{"formula": "α-Al2O3", "sg": "R-3c", "case": "N on O's site next to N on O's site, charge +2, spin 1, about C1 symmetry, nucleus: Al with 5 O at 1.79 to 1.98 Å and 1 N at 2.25 Å, 2.25 Å from the atom with the most spin", "xc": "HSE", "remark": "the isotropic part lacks core polarization", "smallest-magnitude principal value of the ²⁷Al hyperfine tensor [MHz]": 5.42, "²⁷Al principal hyperfine constant A_ii (middle in magnitude) [MHz]": 5.68, "largest-magnitude principal value of the ²⁷Al hyperfine tensor [MHz]": 13.3}
{"formula": "wurtzite AlN", "sg": "P63mc", "case": "interstitial C, charge 0, spin 1, about Cs symmetry, nucleus: Al with 4 N at 1.87 to 1.90 Å, 4.59 Å from the atom with the most spin, mean of 2 alike", "xc": "HSE", "remark": "the ground state is unsure; the isotropic part lacks core polarization", "smallest-magnitude principal value of the ²⁷Al hyperfine tensor [MHz]": 4.79, "²⁷Al principal hyperfine constant A_ii (middle in magnitude) [MHz]": 4.97, "largest-magnitude principal value of the ²⁷Al hyperfine tensor [MHz]": 6.23}